Computed values

optB86b-vdW run on K2PbI2F2 (I4/mmm) finished: net magnetic moment = 0.00 μB/atom
r2SCAN run on NaLaRuH6 (F-43m, No. 216) finished: net magnetic moment = 0.00 μB/atom
r2SCAN+rVV10 run on Th2Pd2Bi (P4/mbm, No. 127) finished: net magnetic moment = 0.00 μB/atom
r2SCAN run on Y2AgCd (P4/mmm) finished: net magnetic moment = 0.00 μB/atom